Computed values

| Formula | Space group | Case | Theory | Remark | Energy of substitution [eV] |
|---|---|---|---|---|---|
| Cr2Ba3S6 | R-3c | As substituting for S (As_S), 1 out of 24 | DFT (r2SCAN) | not the ground state | 2.36 |